Computed values

Calculations on a defect pair of a fluorine-for-nitrogen substitution and an iron-for-gallium substitution in GaN (charge +1, spin 2, about Cs symmetry, nucleus: Ga with 4 N at 1.94 to 1.95 Å, 3.01 Å from the atom with the most spin, mean of 2 alike) with HSE06 yield an e²qQ/h for ⁶⁹Ga of -2.73 MHz, an EFG asymmetry (V_xx − V_yy)/V_zz of 0.14, a spin-up minus spin-down electron count in the atom's Voronoi cell of 0.008 electrons, an atomic s spin population ρ_s (PAW sphere) of 0.002 electrons, a N_p↑ − N_p↓ in the atom's PAW sphere of 0.003 electrons and an atomic d spin population ρ_d (PAW sphere) of 0.003 electrons.